Simulation summary

PBE predicts that CoAgAl4 (No. 166) has a density of states within about 0.4 eV of the Fermi level of 0.493 states/eV per atom.